Simulation summary

PET-MAD-S 1.6 (machine-learned potential) predicts that BaPt4Cd [F-43m] (+1% biaxial strain in the (001) plane) has a volume per atom of 19.7 Å³/atom.
r²SCAN gives CsCuF$_{5}$ [Immm] a theoretical E$_{g}$ of 0.00 eV.